DFT results

According to GGA-PBEsol, a (010) surface slab of NbW intermetallic (thickness ≈ 11 Å, indexed as {100} in the underlying cubic cell) has a DOS within ~0.2 eV of EF of 0.986 states/eV per atom. At the LDA level, Mg8Pt2Bi3 intermetallic (Cmmm, orthorhombic) shows a DOS within ~0.4 eV of EF of 0.305 states/eV per atom. According to rVV10, a v_{S}^{0} center (site 1 of 8) in titanium tin sulfide (TiSn3S8) (P3m1, trigonal) (vs. pure elements, 48 atoms/cell) has a formation energy E_f of 2.07 eV. According to PET-OMAD-S (machine-learned potential), the (110) surface of ZnBr2 (I-42d) (6.1 Å film) has a γ_surf of 0.22 J m-2. At the MACE-MPA-0 (machine-learned potential) level, Ru3Ir8 intermetallic (C2/m, monoclinic) shows an enthalpy of formation of -0.03 eV atom⁻¹. At the BLYP level, CoPtPdNi intermetallic (I-4m2, tetragonal) (remark: doubtful: it includes the strain energy of another functional's geometry) shows an enthalpy of formation of 0.06 eV atom⁻¹. According to MGGAC, a neutral C interstitial in BaAu3Si (I4mm) (25-atom cell) has a DOS within ~0.4 eV of EF of 0.378 states/eV per atom. According to LDA, a Te_{Se} center in hafnium cobalt selenide (Hf6CoSe2) (P31m, trigonal) (1 of 6 replaced) has a DOS within ~0.4 eV of EF of 0.641 states/eV per atom. According to r²SCAN, a Zr_{In}^{0} center in CInNZr3 (P-3m1, trigonal) (vs. pure elements, 36 atoms/cell) has a formation energy E_f of 1.26 eV. At the GGA-PBEsol level, a v_{Zn}^{0} center in Y3Zn2Ga intermetallic (P-3m1, trigonal) (vs. pure elements, 36 atoms/cell) shows a formation energy E_f of 1.33 eV. At the r2SCAN+SOC level, the (10-10) surface plane of Sc2RuAl3 intermetallic (P6_3/mmc, hexagonal) (9.1 Å slab) shows a DOS within ~0.2 eV of EF of 0.725 states/eV per atom. At the LDA level, the (11-20) surface of CsClF6 (R-3) (11.8 Å film) shows a calculated direct band gap of 3.028 eV.